First-principles data

CdBe3Te4 [I-42m]
functional: HSE06
theoretical band gap: 2.73 eV

LiAgZnS2 [P2/m]
functional: HSE06
theoretical band gap: 2.23 eV

half-Heusler ScPtSb [F-43m]
functional: r2SCAN
theoretical band gap: 0.75 eV

LuBeAlC2 [P3m1]
functional: HSE06
theoretical band gap: 1.10 eV